Calculated properties

Crystal, Space group, System, Functional, Remark, Result
a shorted capacitor of polar (Pca21) Hf0.5Zr0.5O2 (001) between C-ended TiC(111) electrodes, -, "8 cation planes thick, ordered alloy, rock-salt TiC strained to fit the film, single domain, polarization counted from cubic fluorite", RPBE on r²SCAN+rVV10 geometries, not checked against measurements; an electrode reconstructed; an interface reacted, normal component of the electric field within the film (negative if directed against the polarisation) 2.8 MV/cm
the reaction Sc(Me-amd)Cp2* → Sc(cyclo[CCHCHCHCH])(Me-amd)(Cp)* + H* on Al/Sc-terminated Al3Sc(111) precovered with 2.0 Me-amd per nm², -, "2.03 nm² cell, Me-amd: N,N'-dimethylacetamidinate", harmonic transition-state theory on RPBE//rev-vdW-DF2, "may be too fast, as any rise to the separated fragments isn't counted; the reactant is unbound in this method, so this means little", log10 kf(200 °C) in s⁻¹ -6.4; log10 kf(300 °C) in s⁻¹ -3.2; log10 kf(400 °C) in s⁻¹ -0.9
reaction Al(CH3)3* → Al(CH3)2* + CH3* on Al-terminated γ-TiAl(110) precovered with 17.5 F per nm², -, simulation cell of 1.37 nm² in the surface plane, RPBE//rev-vdW-DF2, this method puts whole depositions too far uphill; the surface itself rearranges; an adsorbed state may be short-lived; the layer rearranges into a lower form than its reference; the layer has a lower arrangement that the search missed; the search may have missed a lower arrangement of the layer; may include a further rebuilding of the surface, "reaction energy E_rxn, non-interacting separate adsorbates -1.27 eV"
bulk ZnO (P63mc) in which germanium occupies 6.25% of the zinc positions (impurity density 2.6×10²¹ cm⁻³), -, "periodic array of neutral dopants, undoped r2SCAN lattice, site symmetry m, no SOC", DFT-r2SCAN, not checked against measurements; one dopant per cell can't show mixed charge states, number of free carriers per dopant atom in the host bands 0.00
amorphous Ga-Zn oxide (Ga:Zn = 1:1), -, "O atom (bonded to 1 Ga and 2 Zn; 3.56 Å from the defect) (the higher in coupling of 2 such) at an O vacancy holding one H (charge +1; as H on metal; the missing O was bonded to 2 Ga and 1 Zn; nearest metals Ga at 1.8 Å, Zn at 2.0 Å, Ga at 2.8 Å, Ga at 3.5 Å and Ga at 3.6 Å)", DFT-r2SCAN, such values missed their lab check; a learned potential made the glass, ¹⁷O quadrupolar coupling constant C_Q 4.96 MHz; electric field gradient asymmetry parameter 0.43
one F atom on free-standing graphene with a Stone-Wales defect, -, -, transition-state theory on r²SCAN+rVV10, "not checked against measurements; bonds of the sheet break open; the atom probably desorbs more easily than it passes; rough, by a factor of ten or more; no tunnelling", "log₁₀(k/s⁻¹) for through-sheet barrier crossing from the landing site at 25 °C -82.7; log₁₀ of the TST pre-exponential factor in s⁻¹ for through-sheet crossing from the landing site, 25 °C 12.2; log₁₀(k/s⁻¹) for through-sheet barrier crossing from the landing site at 400 °C -29.7; log₁₀ of the TST pre-exponential factor in s⁻¹ for through-sheet crossing from the landing site, 400 °C 12.3"
clausthalite (PbSe), -, fluorine substitutional on selenium, r²SCAN+rVV10, -, "shortest F–Pb separation, defect charge +1 2.52 Å; F displacement from the ideal lattice site, charge state +1 0.75 Å"
Sb atom replacing Si at the coincident-lattice interface between tetragonal MoSi₂(110) and the O-terminated (0001) face of α-quartz SiO₂, -, "area per solute 1.59 nm², supercell with 9:7 surface cells, rotation angle 19°, in-plane strains in SiO₂ of 4.4% and 4%", DFT-PBEsol, "the same calculation in r2SCAN missed its lab check; an idealized interface, with no sites tried inside the SiO2; the partner has distorted; the conductor would break within itself first; the fracture surfaces are metastable; the bare oxygen-rich face may have a lower form", "Rice-Wang change in work of separation per solute atom, solute on the MoSi₂ fracture surface (negative if embrittling) -1.73 eV"
gaseous SiCl2(NEt2), -, name: dichloro(diethylamido)silicon, G0W0@ωB97X-D3(BJ)//ωB97X-D3(BJ), not checked against measurements, "ionisation energy of occupied level 25, counted from the highest, degenerate levels grouped 24.9 eV; ionisation energy of occupied level 26, counted from the highest, degenerate levels grouped 25.5 eV; ionisation energy of occupied level 27, counted from the highest, degenerate levels grouped 28.3 eV"
hexagonal TaB₂, "P6/mmm, No. 191", interstitial ruthenium (Ruᵢ) diffusion, DFT-r2SCAN, -, "magnetic moment of Ru in the lowest-energy state 0 μB; defect-induced volume change upon relaxation, lowest-energy state 24.6 Å3; shortest Ru-B distance in the lowest-energy state 1.98 Å"
"hydroxylated α-cristobalite SiO₂(101) (single silanols, 4.9 OH/nm²)", -, "band of the antisymmetric C-H stretch of CH3 bonded to Hf (2 modes per cell) at the reacting site after the step O-H* + HfCp2Me2 → O-Hf(C5H5)2Me* + CH4, lateral cell size 1.6 nm²", DFT-PBEsol, the product may have lower forms, average length of the stretching bonds 1.106 Å
bilayer of MoSiGeN4 (N-Si-N-Mo-N-Ge-N from the bottom) in AbBcBbA CaAbAaC stacking, -, "stacking order: bottom → top, anions: uppercase", optB86b-vdW, not checked against measurements, energy relative to AbBcBbA BcCaCcB stacking -5.63 meV per unit cell; perpendicular distance between facing atomic planes of neighbouring layers 2.906 Å; dipole potential step (upper vacuum relative to lower vacuum) -1198.7 mV; interlayer shear mode frequency in the rigid-layer approximation 17.9 cm^-1; rigid-layer breathing mode frequency 29.8 cm^-1
non-crystalline Hf₂Si₂O₅N₂, -, "reaction Si-N + HCl → Si-Cl + H-N of one molecule with one Si-N bond, 3 typical bonds, averaged", r²SCAN+rVV10, this method missed its lab check on reaction energies; a learned potential made the glass; the search is unsure in glasses with a metal; many such bonds gave no path; at some sites the attacked bond doesn't fully break, reaction energy relative to the gas-phase molecule and the pristine glass (negative = exothermic) 0.75 eV
polar orthorhombic (Pca21) HfO₂ with Sc on 3.12% of the cation sites and V on 3.12% of the cation sites, -, "unstressed, a single quasi-random Hf₃₀ScVO₆₄ supercell, uniform P reversal in which polar and spacer layers trade places", r²SCAN+rVV10, -, "mean anion displacement between the two polarization states, relative to the cations 0.538 Å; path-averaged effective charge of an anion -1.93 e"
amorphous InGaZnO₄ surface with 6.9 OH groups per nm², -, "gain peak (mostly the Si-H stretch of SiH3 bonded to O; the 2nd highest in wavenumber of 3 such) in the infrared difference spectrum (after less before, reacting groups only, field normal to the surface, 20 cm-1 line width) of the step O-H* + SiH3(NiPr2) → O-SiH3* + HNiPr2, lateral cell size 1.2 nm²", r²SCAN+rVV10, "not checked against measurements; one small patch, and a learned potential made the glass; the product may have lower forms", "IR intensity increase ΔI per cell, as one line of the same peak height 32 km/mol"
F-43m ZnTe with [N_Te] = 1.1×10²¹ cm⁻³ (6.25% of Te sites), -, "periodic dopant array, charge state q = 0, cell fixed to the undoped r2SCAN+rVV10 lattice, no SOC", HSE06 on r²SCAN geometries, this method missed its lab check, theoretical band-gap change ΔEg for jellium hole doping of the pure host to the same carrier concentration -0.010 eV; shift of the absorption edge to higher energy in the dopant-free host with the same number of holes in jellium 0.460 eV; optical effective mass for the same hole doping modelled by a uniform neutralising background instead of dopants 0.533 m_e; unscreened plasma energy of the pristine host with as many holes and a uniform compensating background charge 1.70 eV
F-terminated Si(100)-(2×1) (one F per dimer atom), -, "etch step (*Si)2(*SiF)SiF → the surface without it + SiF2(g) (SiF2 leaving, with its neighbour's F; doped with P; P in place of a subsurface Si, two bonds from the site), periodic slab with a lateral area of 1.18 nm²", HSE06-D3(BJ)//r²SCAN+rVV10, "not checked against measurements; a state is metallic, and so sensitive to the k-mesh; for the first to leave a perfect terrace; for very heavy doping, and the dopant's effect is uncertain by about 0.1 eV; its electronic state is in doubt", ΔEr with products still adsorbed 3.97 eV
cubic AlSc, "Pm-3m, No. 221", -, DFT-r2SCAN, not checked against measurements, ballistic conductance per cross-sectional area of the bulk crystal for [010] transport at 300 K 0.379 ×10¹⁵ S/m²
amorphous In-Ga-Zn-O (In:Ga:Zn = 1:4:1), -, "O atom (bonded to 3 Ga; 3.74 Å from the defect) at interstitial H (charge +1; as a hydroxyl; nearest metals Ga at 2.3 Å, Ga at 2.6 Å, In at 2.7 Å, Zn at 3.0 Å and Ga at 3.2 Å)", DFT-r2SCAN, "not checked against measurements; a learned potential made the glass; without the cell's charged background, about 0.2 eV higher per unit of positive charge; with the core hole its sign may differ", initial-state O 1s binding energy relative to the average for oxygen in the defect-free film 0.31 eV; initial-state O 1s core-level binding energy shift relative to the same atom in the defect-free structure 0.24 eV
"hydroxylated monoclinic ZrO2(-111), with 4.5 bridging OH per nm²", -, "surface Zr atom (bonded to 6 O, and to N of the adsorbate; 1.3 Å below the adsorbate-free surface's top heavy atom) beside the adsorbed product of the step O-H* + O-Zr(NMe2)3* → (O)2Zr(NMe2)2* + HNMe2 (earlier: Zr(NMe2)4 binds at O-H and loses NMe2 as HNMe2), coverage 0.75 per nm²", PBEsol ΔSCF on r²SCAN+rVV10 geometries, "its lab check passed, but had no case like this; its calibration, in a metal, may not carry over; the product may have lower forms; less sure for a transition metal in a compound", "Zr 3d5/2 BE (vs. E_vac of the adsorbate-free surface, one-point calibration to experiment) 185.67 eV"
"β-Si₃N₄(10-10), initially bare, with 2 N replaced by 3 O at 6.0 per nm²", -, "recoil ejection of Si from the surface, 1.32 nm² slab at 0 K, Si launched along the outward normal from 2.42 Å below the top atom, 4 bonds to substrate O", DFT-r2SCAN, on a coarse k-mesh that may miss the band edges, theoretical VBM–CBM gap of the slab before the recoil kick 4.75 eV
amorphous SiOCN with 11% H (modelled as Si40O40N18C10H14), -, "reaction Si-C + HCl → Si-Cl + H-C of one molecule with one Si-C bond, at one 2.02 Å bond picked as typical, with the attacked Si bonded to 2 O and 2 C, and the leaving C to 4 Si at angles of 100°, 110° and 122° to the bond", rev-vdW-DF2 on r²SCAN+rVV10 geometries, the same calculation in r2SCAN+rVV10 missed its lab check on reaction energies; the glass is a bond-switching model; other bonds change too, reaction energy relative to the gas-phase molecule and the pristine glass (negative = exothermic) -0.70 eV
non-crystalline AlF₃, -, "ligand transfer F* + Hacac → acac* + HF, which hands acac to a top Al atom (originally bonded to 5 F), lateral cell area of 1.39 nm²", rev-vdW-DF2//r²SCAN+rVV10, r2SCAN+rVV10 missed its lab check on barriers; a higher saddle may lie on the way; a lower path may exist; one site of one small amorphous model; the barrier may be largely the molecule's release from another site; the product has a lower form, largest cumulative energy rise from any state to a later one on the reaction and desorption pathway 2.56 eV
unfunctionalized MgO(100), -, "ordered monolayer of the carboxylic acid C7H6O2 (R-COOH → RCOO* + H*, R = phenyl, H* on a surface anion), 4.55 molecules/nm², 2 per cell", rev-vdW-DF2, this kind of calculation missed its lab check, "ML thickness (top atom of uncoated substrate to top atom of film, leaving out H) 6.9 Å"
reaction Si3H8* → SiH3SiH2SiH2* + H* on Si-terminated MnP-type RhSi(011) (axes b < a < c) precovered with 4.4 PF3 per nm², -, simulation cell of 1.58 nm² in the surface plane, rev-vdW-DF2, this method missed its lab check on clean surfaces' barriers; it may split as it lands; the saddle has no imaginary mode on a rigid slab, energy barrier for the surface reaction from the adsorbed initial state 0.04 eV
gaseous WF, -, name: tungsten monofluoride, binary-encounter-Bethe (BEB) theory on Hartree-Fock orbitals with an ωB97M-V threshold, not checked against measurements; its ionization threshold is unsure, "kiz (Maxwellian, Te = 2 eV) 5.6e-16 m³/s"
2H-WS₂ (P63/mmc) substitutionally doped with selenium to 7.7×10²⁰ cm⁻³ (2.08% of the sulfur sites), -, "bulk layered compound, periodic impurities in the neutral charge state, lattice vectors from r2SCAN+rVV10 before doping, SOC off", r²SCAN on r²SCAN+rVV10 geometries, not checked against measurements, "CB group velocity divided by that of the pristine host, corrected for supercell folding and taken at the level one electron per impurity atom would reach 1; unfolded conduction band (CB) weight at the Fermi level for an electron density equal to the dopant density 100 %; projection of the conduction band onto Se atoms at the Fermi energy for one electron per dopant atom 0.7 %; pre-doping CB weight on the replaced atom at EF for 1 e⁻ per dopant 0.5 %"
reaction CpH* → (Cp)* + H* on Ni-terminated δ-Ni2Si(100) (axes b < a < c) precovered with 15.3 Si per nm², -, simulation cell of 1.05 nm² in the surface plane, rev-vdW-DF2, this method missed its lab check on clean surfaces' barriers; the surface itself rearranges, reverse activation energy relative to the separately adsorbed products 1.07 eV
"Pca2₁ ZrO₂ with 6.25% Tb on cation sites, compensated by vacancies on 1.56% of O sites", -, "zero stress, single Zr₃₀Tb₂O₆₃ SQS, lowest-energy unconstrained switching path found, 32 f.u. reversed", r²SCAN+rVV10, not checked against measurements, polarization reversal barrier 16.6 meV per formula unit
amorphous In-Ga-Zn-O (In:Ga:Zn = 2:3:1), -, "O atom (neighbours Ga at 1.79 Å (which has 4 O), In at 2.06 Å (6 O)), defect-free quenched configuration #2, spectral broadening 1 eV, measured ZnO peak used as the energy calibration standard", LAK with a full core hole on r²SCAN geometries, such values missed their lab check; a learned potential made the glass, O K-edge absorption threshold (taken at a cross-section of 0.25 Mb) 530.97 eV; intensity-weighted mean energy of the O K-edge absorption (528–548 eV) 537.99 eV; O K-edge XAS peak position (1st of 3 peaks) 533.7 eV; energy of the 2nd of 3 peaks in the O K-edge XANES 539.4 eV; O K-edge XAS peak energy E_peak (3rd of 3) 546.5 eV
In_i near the a-HfO₂/a-InGaZn₄O₇ interface, -, "2.7 Å into the amorphous HfO2 from interface 1, bonded to 5 O at charge +3, bonded to 2 Hf + 3 O at charge +1, Fermi level at the VBM of amorphous InGaZn4O7, against tetragonal In", DFT-HSE06, one site in one model; a hybrid's energy for a metal is a doubtful reference; not checked against measurements, E_f (q = +1) -1.16 eV
indium cluster (n = 3) on a bare WC(0001) substrate with an tungsten-terminated surface, -, "most favorable adsorption geometry found, cluster unreacted with the surface", DFT-PBEsol, the same calculation in r2SCAN+rVV10 missed its lab check, "per-atom dissociation energy of the supported cluster into isolated adatoms 0.37 eV; adatom detachment energy (one atom, final state an isolated adatom) 0.63 eV; binding energy per atom relative to free atoms (positive = bound) 3.32 eV"